At the r2SCAN+rVV10 level, one Se atom on free-standing monolayer h-BN with a four-atom hole (one N and its three neighbours) whose 6 rim atoms each carry one H (where it lands) shows a distance d from the membrane midplane of 2.16 Å, a partial charge on Se (Bader) of -0.23 e, a magnetic moment on Se within the projector augmented-wave sphere of 0.00 μ_B, a d_min(guest Se–sheet N) of 2.03 Å, a maximal single-atom displacement in the host sheet of 0.63 Å and a total magnetization of 0.00 μ_B. At the r2SCAN+rVV10 level, one Sr atom on free-standing monolayer 1H-MoS2 with a 21.8° tilt boundary of pentagons and heptagons, with Mo-Mo bonds (at the transition state for passing through) shows a vertical distance from the sheet midplane of 0.02 Å, an atoms-in-molecules (AIM) charge on Sr of 0.98 e, a shortest Sr–Mo interatomic distance of 2.46 Å, a shortest Sr–S interatomic distance of 2.70 Å and a deformation energy of the sheet of 3.25 eV.